Formula & Functional & Remark & log10 of an upper bound on the high-pressure rate constant in s⁻¹ at 200 °C & log10 of an upper bound on the high-pressure rate constant in s⁻¹ at 300 °C & log10 of an upper bound on the high-pressure rate constant in s⁻¹ at 400 °C \\
\hline
gas-phase reaction AlMe2(OtBu) → AlMe2 + OtBu & a collision-limit estimate on r2SCAN-D4//PBE0-D3(BJ) & not checked against measurements & -32.3 & -23.3 & -17.0 \\